Simulation summary

Formula	Space group	Theory	Remark	Highest spin moment of any atom [μB]
MnO4TiV	Cm, No. 8	DFT-HSE06	not the ground state	4.514